DFT results

At the CCSD(T)//ωB97X-D3(BJ) level, the gas-phase electron-impact dissociative ionization PHCl + e⁻ → H⁺ + PCl + 2e⁻ (remark: not checked against measurements) shows a reaction threshold energy from thermochemistry at 0 K of 16.62 eV. According to r²SCAN-D4//ωB97X-D3(BJ), the GeCl$_{2}$ + O⁻ channel of DEA to gaseous GeOCl$_{2}$ (remark: not checked against measurements) has a reaction threshold energy from thermochemistry at 0 K of 1.95 eV. At the B2GP-PLYP-D3(BJ)//ωB97X-D3(BJ) level, dissociative electron ionisation of isolated Si$_{2}$H$_{5}$(NiPr$_{2}$) (products: SiH$_{2}$(NiPr$_{2}$), SiH$_{3}$⁺, 2 e⁻) (parent molecule: (diisopropylamino)disilane) (remark: not checked against measurements) shows a reaction threshold energy from thermochemistry at 0 K of 11.10 eV. According to r²SCAN-D4//ωB97X-D3(BJ), the gas-phase dissociative electron attachment e⁻ + Ru(EtCp)Et(CO) → Ru(EtCp)(CO)⁻ + C2H5 (remark: not checked against measurements) has a reaction threshold energy from thermochemistry at 0 K of 1.53 eV. According to r²SCAN-D4//ωB97X-D3(BJ), the gas-phase ion-pair formation e⁻ + PO(OMe) → P(OMe)⁺ + O⁻ + e⁻ (remark: not checked against measurements) has a reaction threshold energy from thermochemistry at 0 K of 13.57 eV. According to CCSD(T)//ωB97X-D3(BJ), the gas-phase dissociative ionization e⁻ + SnMe(vinyl) → Sn(vinyl) + CH3⁺ + 2 e⁻ (remark: not checked against measurements) has a reaction threshold energy from thermochemistry at 0 K of 12.19 eV. According to r²SCAN-D4//ωB97X-D3(BJ), the gas-phase ion-pair formation e⁻ + Co(allyl)(CO) → Co(allyl)⁻ + CO⁺ + e⁻ (remark: not checked against measurements; the double hybrid and the other functionals disagree; a ground state's spin is unsure) has a reaction threshold energy from thermochemistry at 0 K of 15.38 eV. At the CCSD(T)//ωB97X-D3(BJ) level, the gas-phase ion-pair formation e⁻ + CH2SiMe3 → CH3Si(CH)(CH3)2⁺ (rearranged) + H⁻ + e⁻ (parent molecule: trimethylsilylmethyl radical) (remark: not checked against measurements) shows a reaction threshold energy from thermochemistry at 0 K of 9.54 eV. At the PBE0-D3(BJ)//ωB97X-D3(BJ) level, the gas-phase ion-pair formation e⁻ + InMe2(OH2) → InMe2⁻ + H2O⁺ + e⁻ (remark: not checked against measurements) shows a reaction threshold energy from thermochemistry at 0 K of 11.52 eV. At the PBE0-D3(BJ)//ωB97X-D3(BJ) level, the gas-phase dissociative ionization e⁻ + AlMeCl2 → AlCl2 + CH3⁺ + 2 e⁻ (remark: not checked against measurements) shows a reaction threshold energy from thermochemistry at 0 K of 13.42 eV. At the CCSD(T)//ωB97X-D3(BJ) level, the gas-phase electron-impact dissociative ionization GaF$_{3}$(C$_{2}$H$_{4}$) + e⁻ → F⁺ + GaF$_{2}$(C$_{2}$H$_{4}$) + 2e⁻ (remark: not checked against measurements) shows a reaction threshold energy from thermochemistry at 0 K of 22.71 eV. At the CCSD(T)//ωB97X-D3(BJ) level, the gas-phase ion-pair dissociation e⁻ + RhO$_{3}$ → RhO$_{2}$⁺ + O⁻ + e⁻ (remark: not checked against measurements) shows a reaction threshold energy from thermochemistry at 0 K of 11.63 eV. At the r²SCAN-D4//ωB97X-D3(BJ) level, the gas-phase electron-impact dissociative ionization NbOCl + e⁻ → O⁺ + NbCl + 2e⁻ (remark: not checked against measurements) shows a reaction threshold energy from thermochemistry at 0 K of 21.23 eV. At the PBE0-D3(BJ)//ωB97X-D3(BJ) level, the gas-phase dissociative ionization e⁻ + TiCp2Me → TiCp2 + CH3⁺ + 2 e⁻ (remark: not checked against measurements) shows a reaction threshold energy from thermochemistry at 0 K of 12.05 eV. At the CCSD(T)//ωB97X-D3(BJ) level, the gas-phase electron-impact dissociative ionization SnClI$_{3}$ + e⁻ → Cl⁺ + SnI$_{3}$ + 2e⁻ (remark: not checked against measurements) shows a reaction threshold energy from thermochemistry at 0 K of 16.30 eV. At the PBE0-D3(BJ)//ωB97X-D3(BJ) level, the gas-phase electron-impact dissociative ionization PbI$_{3}$ + e⁻ → I⁺ + PbI$_{2}$ + 2e⁻ (remark: not checked against measurements) shows a reaction threshold energy from thermochemistry at 0 K of 11.09 eV.